low quartz (SiO2), oxygen-site carbon neighboring potassium at an interstitial site, charge +1, spin 1, about C1 symmetry, nucleus: C with 2 Si at 1.82 Å and 1 K at 2.75 Å, part of the defect and with the most spin / HSE06 / smallest-magnitude principal value of the ¹³C hyperfine tensor 18.9 MHz / A(¹³C) principal value (second largest in magnitude) 129 MHz / A(¹³C) principal value (largest in magnitude) 131 MHz / part of the ¹³C hyperfine constant a_iso due to core-electron spin polarization -83.1 MHz
NbC [Fm-3m], bound B–vacancy pair, with the vacancy on the C site,, B adjacent to 6 Nb / r2SCAN+rVV10 on rescaled r2SCAN geometries (remark: not checked against measurements) / interstitial B–vacancy binding energy without zero-point correction (positive = attractive) 3.36 eV / vacancy trap binding energy for the boron interstitial (attraction positive, r2SCAN ZPVE included) 3.37 eV
one Mg atom on free-standing monolayer 1T-PtSe2 with one Pt vacancy, where it lands from above, in a periodic sheet of 47 atoms / HSE06+rVV10 on r2SCAN+rVV10 geometries (remark: the spin state depends on the k-mesh) / HOMO level, with the atom-side vacuum level as zero -4.78 eV / LUMO energy referenced to vacuum at the atom-bearing face -4.14 eV
bare Cu2O(111), N atom (bonded to 2 C and Si, and to Cu of the surface) of intact adsorbed SiMe2(NMe2)2, coverage 0.81 per nm² / r2SCAN on r2SCAN+rVV10 geometries (remark: another termination may be more stable; the surface is metastable, as it has a lower form) / Bader effective charge of nitrogen in the ground state -1.40 e / Bader charge on core-ionised N, counting the hole's positive charge -1.28 e / ΔN_Bader of the adsorbate (core-hole state minus ground state, overestimates charge transfer) 0.24
MgCl2(10-14) surface, reaction Mg(PF3)* + PF3(g) → Mg(PF3)2* at a top Mg atom (originally bonded to 5 Cl), 1.56 nm² supercell / rev-vdW-DF2//r2SCAN+rVV10 (remark: not checked against measurements; a state may be metastable) / ΔE_rxn for the ligand-uptake step 0.57 eV
amorphous InZnO_x (In/Zn = 1/2), O atom (bonded to 2 In and 1 Zn; 3.09 Å from the defect) at interstitial H (charge +1; as a hydroxyl; nearest metals Zn at 2.5 Å, Zn at 2.5 Å, Zn at 2.7 Å, Zn at 2.7 Å and In at 2.8 Å) / r2SCAN (remark: such values missed their lab check; a learned potential made the glass) / ¹⁷O NMR quadrupolar coupling parameter C_Q -2.43 MHz / η (EFG) 0.72
gaseous CrO2(OH)(OiPr), name: hydroxo(isopropoxo)dioxochromium / PBE0-D3(BJ)//ωB97X-D3(BJ) (remark: not checked against measurements; the double hybrid and the other functionals disagree; the ion is at best metastable) / adiabatic ionisation energy 9.79 eV
amorphous multicomponent oxide with In, Ga and Zn cations in a mole ratio of 2:3:1, O atom (neighbours Ga at 2.05 Å (which has 5 O), In at 2.14 Å (5 O), In at 2.16 Å (6 O), In at 2.25 Å (4 O); 5.12 Å from the defect) at an O vacancy with one H 6.0 Å away (charge 0; as H on metal; the missing O was bonded to 1 In and 2 Ga; the metals nearest to the vacant site are In at 2.0 Å, Zn at 2.2 Å, Ga at 2.5 Å, Ga at 3.0 Å and In at 3.1 Å) / HSE06 on r2SCAN geometries (remark: not checked against measurements; a learned potential made the glass; this form is never the stable one in HSE06) / isotropic ¹⁷O hyperfine constant a_iso -70.2 MHz / smallest-magnitude principal value of the ¹⁷O hyperfine tensor -57.6 MHz / principal ¹⁷O hyperfine coupling constant of intermediate magnitude -57.7 MHz / principal ¹⁷O HFCC (largest in magnitude) -95.2 MHz
BH3* → BH2* + H* step on ruthenium(0001) carrying 3.1 preadsorbed N,N'-dimethylacetamidinate (Me-amd) ligands per nm², 1.59 nm² cell, Me-amd: N,N'-dimethylacetamidinate / r2SCAN+rVV10//rev-vdW-DF2 (remark: the same calculation in rev-vdW-DF2 missed its lab check on clean surfaces' barriers; any barrier to entering the layer is left out) / apparent activation energy relative to the gas-phase reactant -2.72 eV
(110) face of InAs with no preadsorbed species, etch step *AsH + HF(g) → F (on 1 In) + *AsH-H (HF splitting its H-F bond; once the site has reacted with 1 HF), cell area 1.57 nm² / RPBE//r2SCAN+rVV10 (remark: not checked against measurements; the product is barely a minimum) / energy of reaction (infinitely separated reactants to product) 0.43 eV
reactant complex (RC) of the oxidative addition Rh(CH2CHCH2)(CO)(g) + HF(g) → RhH(CH2CHCH2)F(CO)(g), in the singlet electronic state / PBE0-D3(BJ)//ωB97X-D3(BJ) (remark: not checked against measurements) / enthalpy change from the free reactants at 298 K -28.1 kJ mol⁻¹
elementary step W(CH3)6* → W(CH2)(CH3)5* + H* on Si-terminated WSi2(112) (tetragonal phase) at an initial H* coverage of 7.2 nm⁻², supercell area of 1.24 nm² / optB88-vdW//rev-vdW-DF2 (remark: the same calculation in rev-vdW-DF2 missed its lab check on clean surfaces' barriers; any barrier to entering the layer is left out; only an estimate, as no saddle converged) / apparent activation energy relative to the gas-phase reactant 0.00 eV
O-covered Au(111) at a coverage of 13.7 O atoms/nm², starting from the clean surface, 0.87 nm² supercell / r2SCAN+rVV10 (remark: a rebuilt layer, which a real surface needn't reach) / back-bond scission count per cell 25
hydroxyl-terminated hexagonal La2O3(0001) with a surface OH density of 10.0 nm⁻², Al atom (in AlClHO; bonded to O and Cl, and to 2 O of the surface) of the adsorbed product of the step O-AlCl2* + H2O → O-AlCl(OH)* + HCl (earlier: AlCl3 monomer binds at O-H and loses Cl as HCl), coverage 0.83 × 10¹⁴ cm⁻² / r2SCAN ΔSCF on r2SCAN+rVV10 geometries (remark: not checked against measurements; one of several forms of this termination; the surface is metastable, as it has a lower form; the product may have lower forms) / initial-state contribution to the aluminum 2p3/2 chemical shift from aluminum with 3 bonded chlorine neighbours in AlCl3 vapour -4.20 eV
ordered Hf0.5Zr0.5O2 [Pc], hafnium-site scandium neighboring an oxygen vacancy, 2Hf+1Zr-coordinated O site (mean 2.11 Å), net spin polarization 1 μB in the 0 charge state and 0 μB in the -1 charge state, -1 state taken in its metastable configuration / HISS (remark: this method missed its lab check) / acceptor ionization energy (0/1-) 5.16 eV / (0/1-) level's depth below the conduction band minimum 1.34 eV
rhodium thermal ALD on Rh(211), metal precursor [RhCl(PF3)2]2, co-reactant O2, doses: 10 Pa for 2 s then 100 Pa for 10 s, with 5 s purges / a mean-field microkinetic model on r2SCAN+rVV10//rev-vdW-DF2 (worse than guessing on published processes) (remark: this model missed its lab check; every site acts as a step edge in the model; crowding rests on a rough rule; saturation is unsure, as dense layers rebuild the surface; the slab's lower magnetic state isn't used; no growth of Rh, with solid RhO2 favoured; that may be false, as this functional puts deposition too far uphill) / net growth per cycle of rhodium at a deposition temperature of 300 °C 0.00 atoms/nm² / net growth per cycle of rhodium at a deposition temperature of 400 °C 0.00 atoms/nm²